Compound	System	Method	Remark	Result
NH2/NH-terminated β-Si3N4(0001) (6.0 and 6.0 nm⁻², respectively)	reaction N-SiH2(NH2)* + NH3 → N-SiH(NH2)2* + H2 (co-reactant's ligand exchange; following N-H* + SiH2(NEt2)2 → N-SiH2(NEt2)* + HNEt2 and then N-SiH2(NEt2)* + NH3 → N-SiH2(NH2)* + HNEt2; the grafted Si is bonded to one NH of the surface), 1.50 nm² cell	HSE06-D3(BJ)//r²SCAN+rVV10 with a ωB97M-V cluster correction	not checked against measurements	adsorption energy before reaction (negative if bound) -0.40 eV; reaction energy (from the separated reactants to the separated products) -0.49 eV; reaction energy (from the separated reactants to the adsorbed products, before desorption) -0.55 eV; desorption energy of the gaseous product 0.07 eV
hydroxylated α-Al2O3(0001), with 5.1 terminal OH and 5.1 bridging OH per nm²	reaction O-H* + WF6 → O-WF5* + HF (first ligand exchange), 1.37 nm² cell	rev-vdW-DF2//r²SCAN+rVV10	not checked against measurements	adsorption energy before reaction (negative if bound) -0.80 eV; reaction energy (from the separated reactants to the separated products) -0.53 eV; reaction energy (from the separated reactants to the adsorbed products, before desorption) -1.48 eV; desorption energy of the gaseous product 0.94 eV
hydroxylated monoclinic HfO2(-111) with 2.3 terminal and 2.3 bridging OH/nm²	reaction O-W(NtBu)2(NMe2)* + H2O → O-W(NtBu)2(OH)* + HNMe2 (co-reactant's ligand exchange; following O-H* + W(NtBu)2(NMe2)2 → O-W(NtBu)2(NMe2)* + HNMe2; the grafted W is bonded to two O of the surface), 1.31 nm² cell	rev-vdW-DF2//r²SCAN+rVV10	not checked against measurements	adsorption energy before reaction (negative if bound) -1.15 eV; reaction energy (from the separated reactants to the separated products) -0.33 eV; reaction energy (from the separated reactants to the separated products, at the best site found) -0.50 eV; reaction energy (from the separated reactants to the adsorbed products, before desorption) -0.91 eV; desorption energy of the gaseous product 0.58 eV
I/Si(100)-(2×1) with I-Si-Si-I dimers	etch step (*Si)2(*SiI)SiI + MeOH(g) → (*Si)2(*SiI)Si(OCH3) + HI(g) (MeOH replacing I), 1.18 nm² cell	HSE06-D3(BJ)//r²SCAN+rVV10	not checked against measurements; includes the strain of a crowded layer	adsorption energy before reaction (negative if bound) -0.25 eV; reaction energy (from the separated reactants to the separated products) 0.32 eV; reaction energy (from the separated reactants to the separated products, at the best site found) 0.22 eV
OH-terminated α-cristobalite SiO2(101) with 4.9 OH nm⁻² as single silanols	reaction O-H* + SnMe(NMe2)3 → O-SnMe(NMe2)2* + HNMe2 (first ligand exchange), 1.63 nm² cell	r²SCAN+rVV10	not checked against measurements	adsorption energy before reaction (negative if bound) -1.35 eV; reaction energy (from the separated reactants to the separated products) -1.40 eV; reaction energy (from the separated reactants to the separated products, at the best site found) -1.48 eV; reaction energy (from the separated reactants to the adsorbed products, before desorption) -2.03 eV; desorption energy of the gaseous product 0.63 eV
H-terminated 4H-SiC(000-1) (one H per surface C atom)	etch step (*Si)3CH + HCl(g) → (*Si)3CCl + H2(g) (HCl replacing H), 0.98 nm² cell	r²SCAN+rVV10	not checked against measurements; on the hexagonally stacked one of this polytype's two terraces	adsorption energy before reaction (negative if bound) -0.18 eV; reaction energy (from the separated reactants to the separated products) 0.68 eV; reaction energy (from the separated reactants to the adsorbed products, before desorption) 0.63 eV; desorption energy of the gaseous product 0.05 eV
H-terminated Ge(110) (one H per surface Ge atom)	etch step (*Ge)(*GeH)2Ge(OH) + HF(g) → (*GeH)2GeF(OH) + *GeH (HF breaking the Ge-Ge back bond), 1.36 nm² cell	RPBE//r²SCAN+rVV10	not checked against measurements	adsorption energy before reaction (negative if bound) -0.30 eV; reaction energy (from the separated reactants to the product) 0.12 eV
bixbyite In2O3(111) hydroxylated with 3.4 bridging OH nm⁻²	etch step *In + *OH + HF(g) → *In-F + H2O(g) (HF turning OH into H2O), 1.78 nm² cell	RPBE//r²SCAN+rVV10	not checked against measurements	adsorption energy before reaction (negative if bound) -0.63 eV; reaction energy (from the separated reactants to the separated products) -0.48 eV; reaction energy (from the separated reactants to the separated products, at the best site found) -0.48 eV; reaction energy (from the separated reactants to the adsorbed products, before desorption) -0.76 eV
clean GaN (10-10)	reaction PH3(g) → PH2* + H* (dissociative adsorption; PH2 goes to the Ga atom and H to the N atom) at two top atoms that face each other across a trough (bare Ga and bare N), 1.32 nm² cell	RPBE//r²SCAN+rVV10	not checked against measurements	adsorption energy before reaction (negative if bound) -0.42 eV; reaction energy (from the separated reactants to the product) -1.28 eV
(100)-(2×1) Si0.5Ge0.5 with one Cl on each dimer atom	etch step (*Si)GeCl3 + Cl(g) → *Si• + GeCl4(g) (Cl• breaking the last Ge-Si back bond, from the Ge side; once the site has reacted with 2 Cl2), at a site where one Ge atom starts bonded to Cl at 2.17, Cl at 2.17, Cl at 2.17, Si at 2.52 Å, 1.22 nm² cell	r²SCAN+rVV10	not checked against measurements; includes the strain of a crowded layer; one random arrangement of the alloy; without the halogen atom's spin-orbit coupling	adsorption energy before reaction (negative if bound) -0.37 eV; reaction energy (from the separated reactants to the separated products) -3.32 eV
W(110) clean surface	reaction CCTBA → CO* + C11H10Co2O5* (dissociative adsorption), 1.13 nm² cell	RPBE//r²SCAN+rVV10	not checked against measurements; a bond of the adsorbed molecule has already changed	adsorption energy before reaction (negative if bound) -3.88 eV
fluorinated hexagonal wurtzite (P6_3mc) ZnO(10-10) with 11.9 F/nm²	ligand transfer F* + BF2Cl → Cl* + BF3, which hands Cl to a top Zn atom (originally bonded to 4 F and 1 O), 1.34 nm² cell	RPBE//r²SCAN+rVV10	not checked against measurements; the surface is metastable, as it has a lower form	adsorption energy before reaction (negative if bound) 0.13 eV; reaction energy (from the separated reactants to the separated products) -0.98 eV; reaction energy (from the separated reactants to the adsorbed products, before desorption) -0.73 eV; desorption energy of the gaseous product -0.24 eV